Computed values

BaCa₄Mg in P4/mmm, No. 123; r²SCAN; density of states within about 0.4 eV of the Fermi level: 1.092 states/eV per atom
δ-hafnium nitride; DFT-LDA; density of states within about 0.4 eV of the Fermi level: 0.284 states/eV per atom
IrRu₃ in P-6m2, No. 187; GGA-PBEsol; resistivity from phonons at 300 K (in the basal plane): 7.020 μΩ cm; resistivity from phonons at 300 K (along c): 8.269 μΩ cm; electron-phonon coupling constant λ: 0.396; electrons' mean free path at 300 K: 7.856 nm
ilmenite CoMnO₃; SevenNet-l3i5 (machine-learned potential) (remark: without LO-TO splitting); top optical phonon: 528 cm⁻¹
CdPt₃ in Pm-3m, No. 221; GAM; density of states within about 0.2 eV of the Fermi level: 1.038 states/eV per atom; mean Fermi velocity: 3.745 10⁵ m/s
Pt2RhAuZn2 in I4/mmm; GGA-PBEsol; bulk modulus: 208 GPa
GaIn₃Se₂Te₂ in R3m, No. 160, shear strain of +0.75% between the [1-100] and [11-20] directions; PET-MAD-S 1.6+D3(BJ) (machine-learned potential); lowest optical phonon at the zone centre (negative if imaginary): 18.84 cm⁻¹
AuCaP in Cmcm, No. 63; r²SCAN; lattice constant a: 4.265 Å; lattice constant b: 7.381 Å; lattice constant c: 7.927 Å; density: 7.133 g/cm³; mean distance to the nearest neighbour: 2.693 Å; mean distance from Ca to its 12 nearest neighbours: 3.160 Å
HgNa₂S₂Se₂Si in Fmm2, No. 42; mTASK; calculated band gap: 2.00 eV
LaAuAl6 in P4/mmm; r²SCAN; density: 5.160 g/cm³; mean distance to the nearest neighbour: 2.685 Å; lattice constant a: 4.395 Å; lattice constant c: 8.294 Å; mean distance from the Au site to its 8 nearest neighbours: 2.618 Å
AgGaMg₂O₄ in I-42m, No. 121; SevenNet-0 (machine-learned potential); bulk modulus: 108 GPa
CdMgO₃Zn in P-3m1, No. 164; HISS (remark: without LO-TO splitting); top optical phonon: 651 cm⁻¹
R-Nb2O5 in C2/m, -2% uniaxial strain along [001]; r²SCAN; lattice constant a: 12.97 Å; lattice constant b: 3.829 Å; lattice constant c: 3.903 Å; density: 4.555 g/cm³; mean distance to the nearest neighbour: 1.862 Å; shortest distance from Nb to its first shell of neighbours: 1.788 Å [expt.: unstrained Nb2O5 (phase not stated): density 4.6 g/cm³ (given as specific gravity)]
Co₂Ga₃Ti₃ in P-62m, No. 189; PBEsol+DMFT; largest lasting moment of a d shell in the paramagnet: 0.142 μB; largest instantaneous moment of a d shell: 1.613 μB; mass enhancement of the quasiparticles: 1.252
Cu₄TaTi in Immm, No. 71; GGA-PBEsol (remark: doubtful: it relaxed to a cell whose proportions differ from the given one's by over 8%); density of states within about 0.4 eV of the Fermi level: 0.416 states/eV per atom; highest zone-centre vibration of the computed cell: 307.7 cm⁻¹
CsF₆HHf in P1, No. 1, in the TlHHfF₆ lattice; GGA-PBEsol; calculated smallest direct gap: 7.267 eV
Li2HfZnIn2 in I4mm; GGA-PBEsol; longitudinal speed of sound in a polycrystal: 3.740 km/s; transverse speed of sound in a polycrystal: 2.237 km/s; elastic Debye temperature: 283.8 K
Co₂Si₂TaTi in Amm2, No. 38, biaxially strained by -3.6% in the (010) plane, cell otherwise fixed; r²SCAN; lowest optical phonon at the zone centre (negative if imaginary): 115.4 cm⁻¹
Hf₂S₂Se₄Sn in P3m1, No. 156; r2SCAN+D3(BJ); mean electron mass: 0.46 electron masses
MoSi₄Zr₅ in P4/m, No. 83; GGA-PBEsol (remark: without LO-TO splitting); top optical phonon: 432 cm⁻¹
Ta4Se3S5 in P3m1; r2SCAN+D3(BJ); calculated band gap: 0.00 eV
HgTe₅Zn₄ in R3m, No. 160; HSE; lattice constant a: 4.402 Å; lattice constant c: 54.04 Å; density: 6.042 g/cm³; mean distance to the nearest neighbour: 2.676 Å; shortest distance from Zn to its first shell of neighbours: 2.655 Å; longest distance from Zn to its first shell of neighbours: 2.684 Å
CoNi₃ in I4/mmm, No. 139; r²SCAN; net moment: 1.00 μB per atom [expt.: CoNi3 (Fm-3m): saturation moment per atom 0.9 μB (extrapolated to 0 K and infinite field, magnetic induction)]
AlGa₂Ir₃ in P4/mmm, No. 123, +0.75% (001) biaxial strain; DFT-LDA (remark: doubtful: the average over energy may be far from the value at the Fermi level itself, and can even change the other way); density of states within about 0.2 eV of the Fermi level: 0.415 states/eV per atom